First-principles data

According to NEVPT2, Al2V2Re2O15 (space group R-3) has a vertical excitation energy to the ⁴T2 state of Cr(III) of 1.94 eV and a Cr³⁺ ⁴T1(F) band energy of 2.92 eV. According to NEVPT2, Al5O6(BO3) (space group Cmc21) has a vertical excitation energy to the ⁴T2 state of Cr(III) of 2.29 eV and a Cr³⁺ ⁴T1(F) band energy of 3.36 eV. According to NEVPT2, V2ScK3O8 (space group P-3m1) has a vertical excitation energy to the ⁴T2 state of Cr(III) of 1.78 eV and a Cr³⁺ ⁴T1(F) band energy of 2.74 eV. According to NEVPT2, Ba3Al2SiO8 (space group P3m1) has a vertical excitation energy to the ⁴T2 state of Cr(III) of 1.94 eV and a Cr³⁺ ⁴T1(F) band energy of 2.94 eV. At the NEVPT2 level, GaF3 (space group R-3c) shows a vertical excitation energy to the ⁴T2 state of Cr(III) of 1.91 eV and a Cr³⁺ ⁴T1(F) band energy of 2.92 eV. At the NEVPT2 level, CrVO4-type VInO4 shows a vertical excitation energy to the ⁴T2 state of Cr(III) of 1.81 eV and a Cr³⁺ ⁴T1(F) band energy of 2.84 eV. According to NEVPT2, Al2BeO4 (space group Pnma) has a vertical excitation energy to the ⁴T2 state of Cr(III) of 2.19 eV and a Cr³⁺ ⁴T1(F) band energy of 3.22 eV. According to NEVPT2, InSiAsO6 (space group P312) has a vertical excitation energy to the ⁴T2 state of Cr(III) of 1.49 eV and a Cr³⁺ ⁴T1(F) band energy of 2.38 eV. According to NEVPT2, Ba4Al2Hf2O11 (space group P63/mmc) has a vertical excitation energy to the ⁴T2 state of Cr(III) of 1.80 eV and a Cr³⁺ ⁴T1(F) band energy of 2.76 eV.